Computed values

[r²SCAN] BaCa2MgSe4 [Cmcm], iodine incorporated on the selenium sublattice (next to 4 Ca), 1 in 16: a-axis lattice constant = 4.315 Å, lattice constant b = 14.40 Å, lattice parameter c = 14.71 Å, mean dopant-site bond length (CN = 4) = 3.162 Å, relative variation of the volume per atom = 1.019 %
[r²SCAN+D3(BJ)] Sb6STe8, neutral tellurium-site vacancy (site 2 of 3) in a sheet, 30-atom cell, from the pure elements (remark: doubtful: it includes the strain energy of another functional's geometry): defect formation enthalpy ΔHf = 1.49 eV
[r²SCAN] HfZr4Zn [P4/mmm], (101) surface, 12.2 Å film: electron work function = 3.36 eV
[PBEsol] SiN2 [Pa-3], Cd substituting for Si, 6.25% Cd: total spin moment ms of the cell = 1.938 Bohr magnetons, largest local magnetic moment (spin contribution) = 0.235 Bohr magnetons
[LDA] (11-20) ScAg2InO4 surface [P-3m1], 8.1 Å film (remark: doubtful: it includes the strain energy of another functional's geometry): γ_surf = 1.28 J m-2
[optPBE-vdW] VCr2AlB4 [Pmmm], neutral oxygen interstitial, 32-atom cell: DOS within ~0.4 eV of EF = 0.368 states/eV per atom
[HSE06] Sc2AsO [R-3m], Si substituting for As, 1 in 7: DOS within ~0.4 eV of EF = 0.299 states/eV per atom
[r²SCAN] (100) KRh2P2 surface [I4/mmm], 3.9 Å film: DOS within ~0.2 eV of EF = 0.814 states/eV per atom
[r²SCAN] Zr4AuIn3 [P4/mmm], neutral gold antisite on the indium site (site 1 of 2), 32-atom cell, from the pure elements: defect formation enthalpy ΔHf = -0.09 eV
[r²SCAN] Ba4Mg3 [Cmmm], aluminum incorporated on the magnesium sublattice, 1 in 12: DOS within ~0.4 eV of EF = 1.285 states/eV per atom
[PBEsol+DMFT] A15 Mo3Si [Pm-3n], In substituting for Si, 25% In: largest lasting magnetic moment of any d shell in the paramagnetic regime = 0.041 Bohr magnetons, max. d-shell μ_inst = 1.749 Bohr magnetons
[HSE06] Ti2CrCo [P4/mmm]: DOS within ~0.2 eV of EF = 0.609 states/eV per atom, mean carrier speed at the Fermi energy = 3.986 10⁵ m/s